Calculated properties

Q: What does ωB97M-V/SMD//B3LYP-D4 give for aqueous-phase Si–N bond breaking by HF in silicon nitride modeled by the Si(NH2)2F-NHSiH3 cluster (2 further explicit waters, etchant at 1 mol/L, associative path) (remark: this method missed its lab check)?
A: The ΔGRC relative to isolated reactants (T = 25 °C) is 22.7 kJ/mol, the Gibbs energy change from the separated reactants to the first intermediate (adduct) at 25 °C is -51.3 kJ/mol, the Gibbs free energy of TS2 (Si–O bond formation and 2 H transfers) relative to the separated reactants at 25 °C is 8.9 kJ/mol, the Gibbs free energy of the second intermediate (adduct) relative to the separated reactants at 25 °C is -84.5 kJ/mol, the Gibbs free energy of the third intermediate (adduct) relative to the separated reactants at 25 °C is -31.5 kJ/mol and the relative Gibbs energy of TS4 (hydrogen transfer, 25 °C, separated reactants taken as zero) is -29.9 kJ/mol.

Task: estimate the ωB97M-V//ωB97X-D3(BJ) result for the gas-phase dissociative electron attachment e⁻ + Ta(NEt)H3 → TaH3 + NEt⁻ (remark: not checked against measurements).
Answer: thermochemical threshold at 0 K 6.22 eV